First-principles data

crystal; case; theory; remark; result
thermal atomic layer deposition of iridium on Ir(111) with Ir(MeCp)(cod) as precursor and (CH3)3CNH2 as co-reactant; doses: 10 Pa for 2 s then 100 Pa for 10 s, with 5 s purges, cod: 1,5-cyclooctadiene; a mean-field microkinetic model on RPBE//rev-vdW-DF2 (worse than guessing on published processes); "this model missed its lab check; the model has no sink for the precursor's carbon, so any that stays limits growth; no growth of Ir, with solid C favoured; that may be false, as this functional puts deposition too far uphill"; "net Ir growth per cycle (300 °C) 0.00 atoms/nm²; net Ir growth per cycle (400 °C) 0.00 atoms/nm²"
thermal ALD of IrSi on Si-terminated IrSi(011) (axes b < a < c) from Ir(Me-amd)(CO)2, then Si2Cl6, then H2; doses: 10 Pa for 2 s then 100 Pa for 10 s then 100 Pa for 10 s, with 5 s purges, Me-amd: N,N'-dimethylacetamidinate; a mean-field microkinetic model on RPBE//rev-vdW-DF2 (worse than guessing on published processes); "this model missed its lab check; growth from the precursor alone may be false; the precursor already loosens a ligand as it lands; the model has no sink for the precursor's carbon, so any that stays limits growth; no growth of IrSi; that may be false, as this functional puts deposition too far uphill"; "net Ir growth per cycle (200 °C) 0.00 atoms/nm²; net Si growth per cycle (200 °C) 0.00 atoms/nm²"